Crystal, Space group, Functional, Hole effective mass along a direction 6° from [101] [m₀], Effective mass of holes in the b direction [m₀], mh* (28° from a) [m₀]
C15H16Cl4S2Sn, #15, r2SCAN+rVV10, 0.55, 3.8, 11